{"compound": "monoclinic FeP₄O₁₂", "space_group": "C2/c", "method": "r2SCAN+U", "effective electron mass at 5° to the ab-plane normal [m_e]": 0.35, "effective electron mass at 5° to the a direction [m_e]": 9.9}
{"compound": "orthorhombic Ba₆Mg₇H₂₆", "space_group": "Immm", "method": "r²SCAN", "me* along a [m_e]": 0.64, "me*[010] [m_e]": 1.2, "me*[001] [m_e]": 1.4}
{"compound": "orthorhombic Pd₈Bi₂Se", "space_group": "Immm", "method": "r²SCAN", "volume per atom [Å³ per atom]": 17.6}
{"compound": "trigonal LiPbUCl₆", "space_group": "P3̄1c", "method": "r2SCAN+U", "Cl 3p electron count per atom (filled states)": 5.5, "barycentre of the filled part of the Cl 3p band referenced to the valence band edge Ev [eV]": -4.09}
{"compound": "orthorhombic Nd₃B₂N₄", "space_group": "Immm", "method": "r²SCAN", "L* value": 54, "a*": 3, "color parameter b*": -2, "CIELAB chroma C*": 4}
{"compound": "VOF", "space_group": "P21/c", "method": "r2SCAN+U shifted to the HSE06 gap", "589 nm index of refraction with vibration direction approximately normal to (100)": 1.93, "refractive index along the b axis at 589 nm": 2.05, "index of refraction at 589 nm for light polarized 4° from the c-axis": 2.06}
{"compound": "orthorhombic Ti₂Cr", "space_group": "Cmcm", "method": "r²SCAN", "Ti 3d electron count per atom (filled states)": 2.9, "band center ε_3d − EF of occupied Ti states [eV]": -1.43, "Cr 3d electron count per atom (filled states)": 4.9, "band center ε_3d − EF of occupied Cr states [eV]": -2.47}
{"compound": "trigonal TlMgPuCl₆", "space_group": "P3̄1c", "method": "r2SCAN+rVV10", "energy above hull (E_hull) [meV/atom]": 63, "cohesive energy [eV per atom]": 3.83, "crystal density [g/cm³]": 4.22, "spin-orbit-corrected formation energy per atom [eV per atom]": -2.052}